Within r2SCAN+rVV10 shifted to the HSE06 gap, Sn2SiSe4 (Cm) is found to have a refractive index n (λ → ∞) of 3.23, a high-frequency dielectric constant ε∞ of 10.4, an index of refraction n for 589 nm light of 3.93, an optical anisotropy Δn in the long-wavelength limit of 0.917, an optical anisotropy Δn (589 nm) of 1.679 and a lowest photon energy with direct absorption coefficient α_dir ≥ 1 μm⁻¹ of 1.39 eV.
Within r2SCAN shifted to the HSE06 gap, BiB3S6 (P1) is found to have a refractive index n (λ → ∞) of 2.83, a high-frequency dielectric constant ε∞ of 8.04, an index of refraction n for 589 nm light of 3.31, an optical anisotropy Δn in the long-wavelength limit of 0.196, an optical anisotropy Δn (589 nm) of 0.610 and a lowest photon energy with direct absorption coefficient α_dir ≥ 1 μm⁻¹ of 2.06 eV.
NiV2O6 (nickel metavanadate) (P-1) was studied in r2SCAN+U shifted to the HSE06 gap, where its refractive index n (λ → ∞) equals 2.36, its high-frequency dielectric constant ε∞ equals 5.58, its index of refraction n for 589 nm light equals 2.48, its optical anisotropy Δn in the long-wavelength limit equals 0.155, its optical anisotropy Δn (589 nm) equals 0.186 and its V-number equals 14.
C15H13Br2ClN2O3 (P-1) was studied in r2SCAN+rVV10 shifted to the HSE06 gap, where its refractive index n (λ → ∞) equals 1.87, its high-frequency dielectric constant ε∞ equals 3.49, its index of refraction n for 589 nm light equals 1.96, its optical anisotropy Δn in the long-wavelength limit equals 0.548, its optical anisotropy Δn (589 nm) equals 0.686 and its V-number equals 10.
C4H2N2NiO5S (P2_1) was studied in r2SCAN+rVV10 shifted to the HSE06 gap, where its refractive index n (λ → ∞) equals 1.86, its high-frequency dielectric constant ε∞ equals 3.47, its index of refraction n for 589 nm light equals 1.91, its optical anisotropy Δn in the long-wavelength limit equals 0.159, its optical anisotropy Δn (589 nm) equals 0.172 and its V-number equals 22.
NaAg(BF4)2 (R-3) was studied in r2SCAN shifted to the HSE06 gap, where its refractive index n (λ → ∞) equals 1.41, its high-frequency dielectric constant ε∞ equals 1.99, its index of refraction n for 589 nm light equals 1.42, its optical anisotropy Δn in the long-wavelength limit equals 0.002, its optical anisotropy Δn (589 nm) equals 0.002 and its V-number equals 120.
Li2PmSmSe4 (P2/m) was studied in r2SCAN shifted to the HSE06 gap, where its refractive index n (λ → ∞) equals 2.50, its high-frequency dielectric constant ε∞ equals 6.27, its index of refraction n for 589 nm light equals 2.71, its optical anisotropy Δn in the long-wavelength limit equals 0.110, its optical anisotropy Δn (589 nm) equals 0.148 and its lowest photon energy with direct absorption coefficient α_dir ≥ 1 μm⁻¹ equals 3.14 eV.
Within r2SCAN shifted to the HSE06 gap, NaMg4P3 (R-3m) is found to have a refractive index n (λ → ∞) of 2.60, a high-frequency dielectric constant ε∞ of 6.75, an index of refraction n for 589 nm light of 2.86, an optical anisotropy Δn in the long-wavelength limit of 0.086, an optical anisotropy Δn (589 nm) of 0.138 and a lowest photon energy with direct absorption coefficient α_dir ≥ 1 μm⁻¹ of 2.54 eV.
TlP3O9 (Cc) was studied in r2SCAN shifted to the HSE06 gap, where its refractive index n (λ → ∞) equals 1.65, its high-frequency dielectric constant ε∞ equals 2.73, its index of refraction n for 589 nm light equals 1.67, its optical anisotropy Δn in the long-wavelength limit equals 0.015, its optical anisotropy Δn (589 nm) equals 0.018 and its V-number equals 46.
Within r2SCAN shifted to the HSE06 gap, CaBiVO5 (P2_1/c) is found to have a refractive index n (λ → ∞) of 2.00, a high-frequency dielectric constant ε∞ of 4.00, an index of refraction n for 589 nm light of 2.06, an optical anisotropy Δn in the long-wavelength limit of 0.057, an optical anisotropy Δn (589 nm) of 0.070 and a V-number of 24.
Within r2SCAN+U shifted to the HSE06 gap, Na2CoSi4O10 (P-1) is found to have a refractive index n (λ → ∞) of 1.57, a high-frequency dielectric constant ε∞ of 2.46, an index of refraction n for 589 nm light of 1.58, an optical anisotropy Δn in the long-wavelength limit of 0.017, an optical anisotropy Δn (589 nm) of 0.018 and a V-number of 61.
C2H8MnN10 (P21) was studied in r2SCAN+rVV10 shifted to the HSE06 gap, where its refractive index n (λ → ∞) equals 1.84, its high-frequency dielectric constant ε∞ equals 3.37, its index of refraction n for 589 nm light equals 1.89, its optical anisotropy Δn in the long-wavelength limit equals 0.422, its optical anisotropy Δn (589 nm) equals 0.464 and its V-number equals 22.
Within r2SCAN+rVV10 shifted to the HSE06 gap, Yb(H2SO4)2(HSO4)2 (P-1) is found to have a refractive index n (λ → ∞) of 1.53, a high-frequency dielectric constant ε∞ of 2.35, an index of refraction n for 589 nm light of 1.55, an optical anisotropy Δn in the long-wavelength limit of 0.065, an optical anisotropy Δn (589 nm) of 0.069 and a V-number of 56.
Within r2SCAN shifted to the HSE06 gap, defect chalcopyrite manganese gallium selenide is found to have a refractive index n (λ → ∞) of 2.51, a high-frequency dielectric constant ε∞ of 6.31, an index of refraction n for 589 nm light of 2.70, an optical anisotropy Δn in the long-wavelength limit of 0.011, an optical anisotropy Δn (589 nm) of 0.009 and a lowest photon energy with direct absorption coefficient α_dir ≥ 1 μm⁻¹ of 2.77 eV.
Gd3AlS6 (Cmc21) was studied in r2SCAN shifted to the HSE06 gap, where its refractive index n (λ → ∞) equals 2.39, its high-frequency dielectric constant ε∞ equals 5.73, its index of refraction n for 589 nm light equals 2.52, its optical anisotropy Δn in the long-wavelength limit equals 0.049, its optical anisotropy Δn (589 nm) equals 0.063 and its V-number equals 14.
K2Ag2ThTe4 (C2/m) was studied in r2SCAN+rVV10 shifted to the HSE06 gap, where its refractive index n (λ → ∞) equals 2.68, its high-frequency dielectric constant ε∞ equals 7.20, its index of refraction n for 589 nm light equals 3.13, its optical anisotropy Δn in the long-wavelength limit equals 0.129, its optical anisotropy Δn (589 nm) equals 0.275 and its lowest photon energy with direct absorption coefficient α_dir ≥ 1 μm⁻¹ equals 1.96 eV.
Within r2SCAN+U shifted to the HSE06 gap, Y2AlVO6 (P21/c) is found to have a refractive index n (λ → ∞) of 1.99, a high-frequency dielectric constant ε∞ of 3.94, an index of refraction n for 589 nm light of 2.02, an optical anisotropy Δn in the long-wavelength limit of 0.017, an optical anisotropy Δn (589 nm) of 0.019 and a V-number of 40.
Within r2SCAN+rVV10 shifted to the HSE06 gap, C9H9BrO3 (P2_1) is found to have a refractive index n (λ → ∞) of 1.72, a high-frequency dielectric constant ε∞ of 2.97, an index of refraction n for 589 nm light of 1.76, an optical anisotropy Δn in the long-wavelength limit of 0.086, an optical anisotropy Δn (589 nm) of 0.096 and a V-number of 28.
Within r2SCAN shifted to the HSE06 gap, Rb3Cd2ZnF9 (P-3m1) is found to have a refractive index n (λ → ∞) of 1.51, a high-frequency dielectric constant ε∞ of 2.27, an index of refraction n for 589 nm light of 1.51, an optical anisotropy Δn in the long-wavelength limit of 0.000, an optical anisotropy Δn (589 nm) of 0.000 and a V-number of 81.
Within r2SCAN shifted to the HSE06 gap, AgCuMgF6 (P-31c) is found to have a refractive index n (λ → ∞) of 2.53, a high-frequency dielectric constant ε∞ of 6.41, an index of refraction n for 589 nm light of 0.00, an optical anisotropy Δn in the long-wavelength limit of 0.098, an optical anisotropy Δn (589 nm) of 0.000 and a lowest photon energy with direct absorption coefficient α_dir ≥ 1 μm⁻¹ of 1.20 eV.
Within r2SCAN shifted to the HSE06 gap, Li2CoCrS4 (C2/m) is found to have a refractive index n (λ → ∞) of 2.93, a high-frequency dielectric constant ε∞ of 8.57, an index of refraction n for 589 nm light of 3.67, an optical anisotropy Δn in the long-wavelength limit of 0.338, an optical anisotropy Δn (589 nm) of 0.691 and a lowest photon energy with direct absorption coefficient α_dir ≥ 1 μm⁻¹ of 2.09 eV.
Cs2Ce2SnSe6 (C2/m) was studied in r2SCAN+rVV10 shifted to the HSE06 gap, where its refractive index n (λ → ∞) equals 2.63, its high-frequency dielectric constant ε∞ equals 6.90, its index of refraction n for 589 nm light equals 2.63, its optical anisotropy Δn in the long-wavelength limit equals 0.497, its optical anisotropy Δn (589 nm) equals 0.217 and its lowest photon energy with direct absorption coefficient α_dir ≥ 1 μm⁻¹ equals 1.29 eV.
Within r2SCAN+U shifted to the HSE06 gap, Fe3OF5 (Pm) is found to have a refractive index n (λ → ∞) of 1.75, a high-frequency dielectric constant ε∞ of 3.07, an index of refraction n for 589 nm light of 1.83, an optical anisotropy Δn in the long-wavelength limit of 0.137, an optical anisotropy Δn (589 nm) of 0.244 and a lowest photon energy with direct absorption coefficient α_dir ≥ 1 μm⁻¹ of 2.58 eV.
C22H20N2O3 (P1) was studied in r2SCAN+rVV10 shifted to the HSE06 gap, where its refractive index n (λ → ∞) equals 1.74, its high-frequency dielectric constant ε∞ equals 3.04, its index of refraction n for 589 nm light equals 1.78, its optical anisotropy Δn in the long-wavelength limit equals 0.100, its optical anisotropy Δn (589 nm) equals 0.105 and its V-number equals 25.